With HSE06-D3(BJ)//r2SCAN+rVV10 with a CCSD(T) cluster correction, we obtain for the etch step (*O)3SiF + HF(g) + NH3(g) → (*O)2SiF2 + *OH + NH3(g) (HF breaking the Si-O back bond, with NH3 as the proton's relay; once the site has reacted with 1 HF) on α-quartz SiO2(0001) with a bare, siloxane-reconstructed surface (periodic slab with a lateral area of 1.44 nm²) (remark: not checked against measurements) a co-adsorption energy of both molecules before reaction (negative if bound) of -0.84 eV, a reaction energy (from the separated reactants to the separated products) of -0.16 eV, a reaction energy (from the separated reactants to the adsorbed products, before desorption) of -0.65 eV and a desorption energy of the gaseous product of 0.49 eV.
With RPBE//r2SCAN+rVV10, we obtain for the etch step (*N)2(*NH)Si(CH3) + HF(g) + H2O(g) → (*N)2SiF(CH3)···*NH2 + H2O(g) (HF adding across the Si-N back bond (to *NH), with H2O as the proton's relay) on NH2/NH-terminated β-Si3N4(0001) (6.0 NH2/nm², 6.0 NH/nm²) (periodic slab with a lateral area of 1.50 nm²) (remark: not checked against measurements; a proton is already shared or passed in the adsorbed state) a co-adsorption energy of both molecules before reaction (negative if bound) of -0.64 eV.